| compound | symmetry | case | method | remark | result | experiment |
|---|---|---|---|---|---|---|
| trigonal ordered In$_{0.75}$Ga$_{0.25}$N | P3m1, trigonal | neutral In vacancy (site 2 of 3), 32-atom cell | DFT (PBEsol) | - | net spin moment of the cell 2.932 μB; largest spin moment on one atom 0.465 μB | - |
| ferroelectric LiTaO3 | R3c | (11-20) surface, 7.8 Å film | DFT (PBE) | - | mean distance to the nearest neighbour 1.914 Å; distance between the film's outermost nuclei 7.826 Å; shortest distance between two atoms 1.803 Å | - |
| monoclinic ZrS$_{2}$ | P2$_{1}$/c, monoclinic | - | PBE0@PBE | - | calculated band gap 2.20 eV | ZrS2 (C6, P-3m1): band gap = 1.68 eV (indirect) |
| (11$\bar{2}$0) WC-type MoN surface | P$\bar{6}$m2, hexagonal | 5.7 Å film | DFT (PBEsol) | - | work function 4.41 eV | MoN (phase not stated): work function = 5.33 eV (capacitor top electrode material) |
| rock salt HfN | - | - | DFT (PBEsol) | - | calculated band gap 0.00 eV | band gap = 0 eV (a metal, no gap) |
| tetragonal ordered ZnTe$_{0.5}$S$_{0.5}$ | P$\bar{4}$m2, tetragonal | - | PET-OMat-S+D3(BJ) (machine-learned potential) | - | energy of mixing from ZnTe and ZnS in the F-43m structure 58.79 meV/atom | - |
| tetragonal TaW$_{2}$Mo$_{2}$ | I4/mmm, tetragonal | - | DFT (PBE) | - | lattice constant a 3.191 Å; lattice constant c 16.05 Å; density 15.05 g/cm³; mean distance to the nearest neighbour 2.749 Å; shortest distance between two atoms 2.736 Å | - |
| cubic ZrOS | - | - | DFT (PBE) | - | formation energy -2.51 eV/atom | - |
| (010) monoclinic PdNiGeSi surface | P2$_{1}$/m, monoclinic | 5.1 Å film | DFT (PBE) | - | calculated band gap 0.00 eV | - |
| orthorhombic Ga$_{2}$Al$_{2}$As$_{3}$Sb | Pmm2, orthorhombic | - | PET-OMAD-S (machine-learned potential) | - | volume 24.2 Å³/atom | - |
| sanmartinite (ZnWO$_{4}$) | - | Cu dopant on a Zn site, 1 in 4 | HSE06 hybrid DFT | - | calculated gap between filled and empty levels 2.952 eV; net spin moment of the cell 1 μB; largest spin moment on one atom 0.798 μB | - |
| (010) monoclinic Sc$_{4}$AlGaN$_{6}$ surface | C2/m, monoclinic | 4.6 Å film | DFT (PBE) | - | calculated band gap 0.00 eV | - |
| orthorhombic HfTiNb$_{2}$N$_{4}$ | Pmm2, orthorhombic | neutral Ti vacancy, 32-atom cell, from the pure elements | r2SCAN meta-GGA | doubtful: it includes the strain energy of another functional's geometry | formation energy 3.76 eV | - |
| (10$\bar{1}$0) NiAs-type BiNi surface | - | 10.7 Å film | DFT (PBE) | doubtful: it includes the strain energy of another functional's geometry | surface energy 0.69 J/m2 | - |
| (010) monoclinic Ti$_{2}$PtNiSi$_{2}$ surface | P2$_{1}$/m, monoclinic | 7.4 Å film | DFT (PBEsol) | - | mean distance to the nearest neighbour 2.379 Å; distance between the film's outermost nuclei 5.929 Å; shortest distance between two atoms 2.185 Å | - |
| Au2Ge2Te5 | P-3m1 | - | DFT (PBE) | doubtful | density of states within about 0.2 eV of the Fermi level 0.415 states/eV per atom | - |
| (010) monoclinic Cd$_{2}$ZnSSe$_{2}$ surface | Cm, monoclinic | 4.2 Å film | HSE06@PBE | - | ionization energy 6.51 eV | - |
| monoclinic ordered Sc$_{0.25}$In$_{0.75}$N | Pm, monoclinic | C dopant on a N site (site 3 of 4), 12.5% C | DFT (PBEsol) | - | calculated widest gap near the Fermi level 0.496 eV; calculated gap between filled and empty levels 0.000 eV | - |
| monoclinic ordered NiGe$_{0.5}$Si$_{0.5}$ | P2$_{1}$/m, monoclinic | - | DFT (PBEsol) | - | density of states within about 0.2 eV of the Fermi level 0.288 states/eV per atom | - |
| huebnerite MnWO4(001) surface | - | t_film = 10.0 Å | HSE06 hybrid DFT | - | ionization energy 6.69 eV | - |
| Mg2AlNbO6 | R3 | - | revPBE | doubtful: it includes the strain energy of another functional's geometry | formation energy -2.63 eV/atom | - |
| (010) monoclinic TaVO$_{5}$ surface | P2$_{1}$/m, monoclinic | 7.4 Å film | DFT-LDA | - | calculated band gap 1.63 eV | - |
| WMo | Cmmm | (100) surface, 9.4 Å film | WC | - | work function 4.10 eV | - |
| trigonal GaScO$_{3}$ | P3m1, trigonal | 2D form, 4 layers | PBE+D3(BJ) | doubtful: the k-mesh, or the interpolation on it, may be too coarse | work function 4.19 eV | - |